Calculated properties

Compound	System	Method	Remark	Result
gaseous CF3CH2	name: 2,2,2-trifluoroethyl radical	r²SCAN-D4//ωB97X-D3(BJ)	this method's mean absolute error is over its lab check's limit	adiabatic electron affinity 1.30 eV
polar orthorhombic (Pca21) Hf0.5Zr0.5O2 with Er on 6.25% of the cation sites and compensating vacancies on 1.56% of the O sites	(001) film at 0% biaxial strain, one quasi-random Hf15Zr15Er2O63 cell, single domain, axis 1 the long one and 3 along the polarization as counted from fluorite	r²SCAN+rVV10	not checked against measurements	elastic modulus C11 376 GPa; elastic modulus C22 387 GPa; elastic modulus C33 381 GPa; elastic modulus C23 128 GPa; elastic modulus C13 117 GPa; elastic modulus C12 151 GPa